Calculated properties

Sr3YbO4 in Pm-3m by HSE06 hybrid DFT => calculated min. direct gap 1.74 eV, calculated band gap in the presence of spin-orbit coupling 1.13 eV